Compound  System  Functional  Remark  Result
α-cristobalite SiO2(101) with 4.9 single silanols per nm²  etch step (*O)SiF(CH3)2 + HF(g) → *OH + SiF2(CH3)2(g) (HF breaking the last Si-O back bond), 1.63 nm² cell  HSE06-D3(BJ)//r2SCAN+rVV10  not checked against measurements  pre-reaction adsorption energy (negative = favorable) -0.63 eV; reaction energy ΔEr (free reactants → free products) 0.06 eV; reaction energy ΔEr (free reactants to adsorbed products, desorption excluded) -0.45 eV; desorption energy E_des of the volatile product 0.51 eV
Si(110) with a monolayer of H (one on each outermost Si atom)  etch step I2(g) → I (on a further Si) + I (on a further Si), with the surface's Si-Si parted, and Si-H formed (the first reaction of I2 near the Si-Si back bond of (*Si)(*SiH)2SiI), 1.25 nm² slab model  RPBE//r2SCAN+rVV10  not checked against measurements  pre-reaction adsorption energy (negative = favorable) -0.02 eV; energy change on forming the product from the separated reactants 1.56 eV
bare Ge(001)-2×1 surface  reaction PH2C(CH3)3(g) → PHC(CH3)3* + H* (dissociative adsorption) at the two atoms of one dimer (bare Ge and bare Ge), lateral cell area of 2.56 nm²  HSE06-D3(BJ)//r2SCAN+rVV10  not checked against measurements  adsorption energy prior to reaction, negative for binding -1.69 eV; E(product) − E(separated reactants) -1.84 eV